First-principles data

Calculations on AuV2S4 (Imm2) with HSE06 yield a calculated energy band gap of 0.8 eV.